Simulation summary

BaPb2Br3I3 (P-6) by PET-OMat-S+D3(BJ) (machine-learned potential) => formation energy -1.48 eV per atom